Computed values

Calculations on a Nb atom occupying a Ni lattice site in orthorhombic NiSi in Pnma, no. 62 with PBEsol (remark: not checked against measurements) yield a lowest principal value of the force dipole tensor (positive when it dilates the crystal) of 11.1 eV, a second-largest principal component of the elastic dipole tensor (positive if the defect expands the lattice) of 11.2 eV and a maximum eigenvalue of the elastic dipole tensor Pij (positive = expansive) of 16.0 eV.